Computed values

Crystal; Symmetry; Theory; Volume [Å3/atom]
Pb3CdS2Se2; R3m; PET-OMat-S (machine-learned potential); 27